DFT results

Dy (Im-3m)
functional: DFT (r2SCAN)
mean Bader charge on dysprosium atoms: 0.00 e

C7H8N6O2S (P-1)
functional: r2SCAN+rVV10
energy separation ΔE to the next valence band: 0.09 eV

Al<sub>3</sub>PdSc<sub>2</sub> (R-3m)
functional: DFT (r2SCAN)
remark: metallic, and in good metals electrons carry most of the heat
Pugh's ratio B/G: 1.54
compressional wave velocity: 6.83 km s⁻¹
transverse sound velocity: 4.02 km s⁻¹
mean acoustic wave velocity: 4.46 km s⁻¹
Debye temperature: 512 K
minimum lattice thermal conductivity κ<sub>min</sub>: 1.2 W/m-K

Pd5PtBi2 (Pbam)
functional: DFT (r2SCAN)
average volume per atom: 17 Å^3/atom